{"compound": "cubic ZnSb2", "space_group": "Pa-3, No. 205", "method": "r2SCAN+D4", "energy of formation [eV/atom]": 0.14}
{"compound": "cubic TiTaRu2(1 1 0)", "space_group": "Fm-3m, No. 225", "system": "slab thickness = 8.8 Å", "method": "DFT (PBEsol)", "remark": "doubtful: it includes the strain energy of another functional's geometry", "surface energy [J/m2]": 2.49}
{"compound": "Ti3O5", "space_group": "Cmcm", "system": "(001) surface, 14.9 Å film", "method": "DFT (r2SCAN)", "remark": "doubtful: it includes the strain energy of another functional's geometry", "surface energy [J/m2]": 1.40}
{"compound": "monoclinic ordered TiSi0.5Ge0.5(0 1 0)", "space_group": "P2_1/m, No. 11", "system": "slab thickness = 9.1 Å", "method": "DFT (PBEsol)", "mean distance to the nearest neighbour [Å]": 2.484, "distance between the film's outermost nuclei [Å]": 7.712, "shortest distance between two atoms [Å]": 2.364}
{"compound": "NaAuPb", "space_group": "Fmmm", "method": "optB88-vdW", "density of states within about 0.2 eV of the Fermi level [states/eV per atom]": 0.337}
{"compound": "tetragonal Al3P2As(1 0 0)", "space_group": "I-4m2, No. 119", "system": "slab thickness = 5.9 Å", "method": "DFT (PBE)", "surface energy [J/m2]": 0.88}
{"compound": "Sc2InAl2N5", "space_group": "R3m", "system": "Zn substituting for Al (site 2 of 2), 1 in 8", "method": "AM05", "net spin moment of the cell [μB]": 0.934, "largest spin moment on one atom [μB]": 0.147}
{"compound": "trigonal Ge2Y2Te5", "space_group": "P-3m1, No. 164", "system": "V(Te)× center (next to 3 Ge and 3 Y), relative to the pure elements, supercell of 36 atoms", "method": "DFT (LDA)", "remark": "doubtful: it includes the strain energy of another functional's geometry", "defect formation energy [eV]": 2.94}
{"compound": "trigonal AlBN2(11-20)", "space_group": "P3m1, No. 156", "system": "slab thickness = 4.3 Å", "method": "DFT (PBE)", "calculated band gap [eV]": 1.52}
{"compound": "tetragonal SrCaHf2O6", "space_group": "I-42m, No. 121", "method": "DFT (PBE)", "energy of formation [eV/atom]": -3.38}
{"compound": "α-ThSi2-type LaSi2(1 0 0)", "space_group": "I4_1/amd, No. 141", "system": "slab thickness = 4.3 Å", "method": "r2SCAN+SOC", "remark": "doubtful: it includes the strain energy of another functional's geometry", "surface energy [J/m2]": 1.09}
{"compound": "orthorhombic NiAl2(0 0 1)", "space_group": "Immm, No. 71", "system": "slab thickness = 4.0 Å", "method": "DFT (PBE)", "surface energy [J/m2]": 1.53}